an isolated pair of neutral Kr and Au atoms, lowest electronic state found, head-on collision, by centre-of-mass energy; scalar-relativistic r²SCAN (remark: not checked against measurements); distance of closest approach (at 1 eV) 2.227 Å; distance of closest approach (at 3 eV) 1.996 Å; distance of closest approach (at 10 eV) 1.728 Å; distance of closest approach (at 30 eV) 1.475 Å; distance of closest approach (at 100 eV) 1.194 Å; distance of closest approach (at 300 eV) 0.953 Å
CH3NC(CH3)NCH2* → CH3NC(CH3)NCH* + H* on Co/Si-terminated CoSi(100); r²SCAN+rVV10//rev-vdW-DF2 (remark: not checked against measurements; the slab's lower magnetic state isn't used); reaction energy (each species adsorbed separately) 0.45 eV
In-Ga-O in the amorphous phase (In:Ga at. ratio 3:1), O atom (bonded to 4 In; 3.11 Å from the defect) at an O vacancy holding one H (charge +1; as H on metal; the missing O was bonded to 4 In; nearest metals In at 2.1 Å, In at 2.2 Å, In at 2.3 Å, In at 3.0 Å and Ga at 3.3 Å); LAK on r²SCAN geometries (remark: such values missed their lab check; a learned potential made the glass); quadrupole coupling C_Q of ¹⁷O 1.71 MHz
Sn replacing Ga, plus added F, near the interface of an amorphous Al2O3 layer on amorphous InGaZnO4, at a depth of 0.6 Å in amorphous InGaZnO4 from interface 1; r2SCAN meta-GGA (remark: one site in one model; includes a wider rearrangement of the stack; not checked against measurements); binding energy (positive if bound) relative to interstitial F 6.3 Å into the amorphous InGaZnO4 (Fermi level at the CBM of amorphous InGaZnO4) -0.94 eV
free pair of neutral gallium and cesium atoms, lowest-energy electronic solution found, vs. two non-interacting atoms; scalar-relativistic ωB97M-V (remark: not checked against measurements); interaction energy (0.3 Å apart) 10064.9 eV; interaction energy (0.35 Å apart) 6805.4 eV; interaction energy (0.4 Å apart) 4768.6 eV; interaction energy (0.45 Å apart) 3351.6 eV; interaction energy (0.5 Å apart) 2416.9 eV; interaction energy (0.6 Å apart) 1358.6 eV
bare W(110), (cyclopentadienyl)tris(dimethylamido)hafnium adsorbed on a full inhibitor layer of trimethylamine (bound by NMe3 → C3H8N* + ½ H2; 3.4 per nm²), 1.48 nm² cell, gas at 10 Pa; transition-state theory on optB88-vdW//r²SCAN+rVV10 (remark: not checked against measurements; with estimated vibrations); log10 of the equilibrium fractional coverage by the intact molecule, ignoring reactions (250 °C) -7.7
amorphous ZrSiO4 with one added Na atom, total charge +1, EF halfway between the band edges, sample mean over cells with the metal at each cell's lowest-energy site; DD-PBE0 on r²SCAN geometries (remark: not checked against measurements; a learned potential made the glass); solution energy (against a free Na atom) -3.92 eV
borophosphosilicate glass with three B and two P to 14 Si (modelled as Si28B6P4O75), reaction Si-O + H2O → Si-OH + H-O of one molecule with one Si-O bond, at one 1.65 Å bond picked for a low product, with the attacked Si bonded to 4 O, and the leaving O to 1 P and 1 Si at an angle of 137° to the bond; transition-state theory on r²SCAN+rVV10 (remark: not checked against measurements; the glass is a bond-switching model; rough, as the saddle's unstable mode wasn't resolved; no tunnelling or back reaction); log10 of the prefactor in s⁻¹ (including the zero-point term, 25 °C) 13.5; log10 of the rate constant in s⁻¹ (once the molecule is beside the bond, 400 °C) 7.0; log10 of the rate per bond in s⁻¹ (in equilibrium with the gas at 1 bar, 400 °C) -0.8; log10 of the prefactor in s⁻¹ (including the zero-point term, 400 °C) 12.5; log10 of the rate constant in s⁻¹ (once the molecule is beside the bond, 900 °C) 9.0; log10 of the rate per bond in s⁻¹ (in equilibrium with the gas at 1 bar, 900 °C) 1.4
Ni2SrGe (space group P63/mmc); RPBE + Boltzmann transport (remark: the same calculation in r2SCAN missed its lab check); phonon-limited resistivity at 295 K (along a) 8.55 μΩ cm; phonon-limited resistivity at 295 K (along c) 110 μΩ cm; phonon-limited resistivity at 295 K (averaged over directions) 12.3 μΩ cm
(11-20) surface of wurtzite (P63mc) AlN, bare, lowest termination found; r²SCAN+rVV10 (remark: not checked against measurements); surface energy 2.74 J/m²
bare Ru(0001) surface, (cyclopentadienyl)tris(dimethylamido)hafnium adsorbed on a full inhibitor layer of benzenethiol (bound by PhSH → C6H5* + S* + ½ H2; 1.9 per nm²), 1.57 nm² supercell, gas pressure 10 Pa; transition-state theory on rev-vdW-DF2//r²SCAN+rVV10 (remark: not checked against measurements; with estimated vibrations); log10 of the equilibrium fractional coverage by the intact molecule, ignoring reactions (250 °C) -8.4
1L-MoS2 after S → 2 O exchange at 2.9 S sites per nm², reaction S(surface) + O2(g) → 2 O(surface) + 1/2 S2(g), surface unit cell of 1.40 nm²; r²SCAN+rVV10 (remark: not checked against measurements; a rebuilt layer, which a real surface needn't reach; this coverage is unstable against its neighbours, or a lower structure was missed); mean reaction energy (from zero up to this coverage) -1.13 eV
loss of one I atom from adsorbed SiCl2I to the surface, forming SiCl2* and I*, on Si-terminated CoSi2(111); rev-vdW-DF2 (remark: not checked against measurements); reaction energy (each species adsorbed separately) -0.38 eV
β-Ga2O3 (C2/m) with Ti on 4.17% of the Ga sites (1.6×10²¹ cm⁻³), periodic array of neutral dopants, site beside 6 O, at the undoped r2SCAN lattice, site symmetry m, no spin-orbit coupling; LAK on r²SCAN geometries (remark: not checked against measurements; one dopant per cell can't show mixed charge states; dopant states pin the Fermi level, so the carrier count is an estimate); number of free electrons per dopant 0.02
L12 Ru3Nb, at the r2SCAN equilibrium geometry; r2SCAN meta-GGA; mean Fermi velocity 6.46 ×10⁵ m/s
TiF3* → TiF2* + F* on N/Ti-terminated TiN(100); harmonic transition-state theory on optB88-vdW//rev-vdW-DF2 (remark: the same calculation in rev-vdW-DF2 missed its lab check on barriers); log10 of the forward rate constant in s⁻¹ (200 °C) -1.7; log10 of the forward rate constant in s⁻¹ (300 °C) 0.8; log10 of the forward rate constant in s⁻¹ (400 °C) 2.5; log10 of the backward rate constant in s⁻¹ (300 °C, per site at unit coverages) 5.0